Calculated properties

We ran LAK on r2SCAN geometries on an O atom (bonded to 1 In, 1 Ga and 1 Zn; to 1 In, 1 Ga and 2 Zn without the defect; 2.98 Å from the defect) at an O vacancy (charge +2; the missing O was bonded to 1 In, 1 Ga and 1 Zn; nearest metals In at 2.1 Å, Zn at 2.2 Å, Ga at 2.4 Å, Zn at 2.9 Å and Zn at 3.0 Å) in amorphous InGaZnO4 (remark: such values missed their lab check; a learned potential made the glass) and found that its ¹⁷O QCC (C_Q) is 4.84 MHz.